Compound, Symmetry, System, Functional, Remark, Result
ZnWO4, P2/c, "B substituting for Zn, 1 in 4", DFT (r2SCAN), -, net spin moment of the cell 1 μB; largest spin moment on one atom 0.436 μB
monoclinic Mg2CdZn4O7, "Cm, monoclinic", "neutral F_{i}, cell size N_atoms = 28", r²SCAN+D3(BJ)-ATM, -, net spin moment of the cell 0.988 μB; largest spin moment on one atom 0.168 μB
InGaAl2P4, R3m, "neutral Ga vacancy, 32-atom cell", LAK, "doubtful: the moment doesn't fit the electron count, so bands are partly filled on this k-mesh", net spin moment of the cell 1.222 μB; largest spin moment on one atom 0.323 μB
tetragonal magnesium orthogermanate, "I41/amd, tetragonal", "Ni_{Mg}, site fraction 1/8", MS-B86bl, -, net spin moment of the cell 2 μB; largest spin moment on one atom 1.633 μB; median energy of the optical transitions 11.09 eV
wurtzite-derived zinc silicon nitride, -, "Nb_{Si}, site fraction 1/8", optB88-vdW, -, net spin moment of the cell 1 μB; largest spin moment on one atom 0.700 μB
monoclinic Cu2HgGeS3Se, "Cm, monoclinic", "Ga_{Hg}, site fraction 1/4", DFT (r2SCAN), doubtful, net spin moment of the cell 0.162 μB; largest spin moment on one atom 0.010 μB
trigonal In8P5As3, "P3m1, trigonal", "neutral V_{In} (site 3 of 8), cell size N_atoms = 48", DFT-PBEsol, "doubtful: the moment doesn't fit the electron count, so bands are partly filled on this k-mesh", net spin moment of the cell 0.705 μB; largest spin moment on one atom 0.170 μB
monoclinic gallium orthoniobate, "C2/m, monoclinic", "Zn_{Ga}, 25% Zn doping", HLE16, -, net spin moment of the cell 1.003 μB; largest spin moment on one atom 0.673 μB